Sn4O5 (space group I4/m)
functional: DFT (PBEsol)
density of states within about 0.2 eV of the Fermi level: 0.379 states/eV per atom